Formula, Symmetry, Method, V/N [Å³ per atom]
Ba16CuAl6TaSb8S40, Cm, HSEsol, 26.3
TaCo2Ru, P4/mmm, DFT-r2SCAN, 13.1